Computed values

With HSE06, we obtain for F on O's site in rutile TiO2 (P42/mnm) (charge 0, spin 1/2, about Cs symmetry, nucleus: Ti with 5 O at 1.98 to 2.04 Å and 1 F at 2.08 Å, with the most spin) (remark: hardly checked against measurements for such a metal; much of the isotropic part may be the PAW potential's error; the orbital term is left out, and may be large) a principal value of A(⁴⁷Ti) with the smallest magnitude of 15.1 MHz, a ⁴⁷Ti hyperfine matrix eigenvalue with the second-largest absolute value of 25.0 MHz, a principal value of A(⁴⁷Ti) with the largest magnitude of 64.0 MHz and a core-polarization contribution to the ⁴⁷Ti isotropic hyperfine coupling of 52.0 MHz.